Computed values

According to HSE06, orthorhombic Cu2MgSiSe2S2 in Pmn21, #31 has a calculated smallest direct gap of 2.48 eV. At the r²SCANh level, CuHg2GaS4 in I-4 shows a calculated smallest direct gap of 0.83 eV, a density of 6.29 g/cm³ and a decomposition energy (negative if stable) of 17 meV per atom. At the r2SCAN level, rhombohedral Fe8Al3 in R-3m, #166 shows a width of the energy window where the principal components of Re ε differ in sign of 0.00 eV, a chroma C* of 6, a lightness index L* of 79, a CIE a* of 1, a b* (yellowness/blueness) of 6 and a minimum plasma energy over polarizations of 5.58 eV. According to r2SCAN, tetragonal NaBaNb2O6 in P4/mmm, #123 has a minimum plasma energy over polarizations of 3.69 eV, an ω_p,mid/ω_p,max (principal values) of 0.97, a fraction of incident solar radiation absorbed by a flat surface of 53 %, a daylight transmittance at a film thickness of 10 nm of 98 %, a −ε′/ε″ (633 nm) of 0.00 and a R at 633 nm of 0.00 %. At the Boltzmann equation in r²SCAN+rVV10, with Al's mass set to 69.7 level, defect chalcopyrite ZnAl2Te4 (temperature: 300, mass of: Al, mass: 69.7) shows a relative coherence contribution to the lattice thermal conductivity at 300 K (BTE, r2SCAN, one element's mass changed) of 0.66 %, a 4-phonon to total scattering rate ratio τ_4ph⁻¹/τ_tot⁻¹ for heat-carrying modes with one element's mass rescaled (phonon BTE, r2SCAN, 300 K) of 8.3 %, a phonon MFP at 50% κ_L accumulation at 300 K from the r2SCAN BTE with the atomic mass of one element modified of 100.4 nm, an a-axis lattice thermal conductivity κ_lat at 300 K with mass substitution on one element (r2SCAN, phonon BTE) of 5.74 W/m-K, a κ_L along b at 300 K (r2SCAN, phonon BTE, modified mass for one element) of 5.74 W/m-K and a r²SCAN Boltzmann transport lattice thermal conductivity κ_lat along c at 300 K with an artificial mass for one element of 6.62 W/m-K. At the r2SCAN level, orthorhombic CaNi2Al in Pmma, #51 shows a formation energy of -0.29 eV atom⁻¹. According to r2SCAN, the (112) surface of Sr3LaFe2Ta2O12 in P1 has a surface formation energy of 1.20 J/m^2. According to r2SCAN, fcc Os has a K_0 of 421 GPa. When Os (hcp, P63/mmc) is measured, the bulk modulus is 418 GPa. According to r2SCAN, monoclinic GaAl2P3 in Cc, #9 has a max. principal κ_L (300 K, BTE, r2SCAN) of 40.04 W/m-K. At the r²SCAN+rVV10 level, a (1 1 0)-oriented tetragonal TlGaTe2 surface in I4/mcm, #140 shows a surface formation energy of 0.31 J/m^2. According to r²SCAN with the gap of HSE06, with independent particles, CdSc2S4 in Fd-3m has a thin-film extinction coefficient (k) at λ = 532 nm of 0.05 and a film n at 532 nm of 2.72. According to AMSET without the carriers' screening of phonons (r²SCAN's bands fitted to HSE06's, with spin-orbit coupling), Sr8P5I in I-4 has a fraction of hole scattering due to polar phonons in the pure crystal at 600 K of 99 %, an AMSET peak σS² along the most favorable axis divided by σS² along the least favorable axis at equal p-type doping and 600 K of 1.0, a p-type PF_max (AMSET, best axis, 600 K) of 4.11 μW/(cm K²), a p-type conductivity at p = 10¹⁹ cm⁻³ and 600 K (AMSET) of 9 S/cm and a hole drift mobility μ computed using AMSET at a carrier density of 10¹⁹ cm⁻³ and 600 K of 6 cm²/(V s). According to HSE06, monoclinic Ag2HfF7 in C2/c, #15 has a calculated smallest direct gap of 0.93 eV and a calculated band-gap energy (incl. SOC) of 0.75 eV. According to anisotropic Eliashberg theory in PBEsol, orthorhombic NbRhP in Pnma, #62 has a superconducting critical temperature T_c (anisotropic Migdal–Eliashberg) of 7.6 K. As measured, it has a superconducting temperature of 4.08 K (C37 (Co2Si type)). According to HSE06, orthorhombic BaCaSi in Pnma, #62 has a calculated energy gap of 0.66 eV. At the HSE06 level, monoclinic AgMgInTe3 in Cm, #8 shows a valence band complexity factor N_v*K* from HSE06 of 1.6, a hole mass m_h along the lowest-mass direction with the HSE06 hybrid functional of 0.18 m₀, a HSE06 hole effective mass along the heaviest direction of 3.20 m₀, a minimum vertical separation between the two highest valence bands near the VBM (HSE06) of 0.20 eV, an assured hole Fermi surface complexity factor (HSE06) of 1.6 and an assured hole density-of-states effective mass (HSE06) of 0.57 m₀.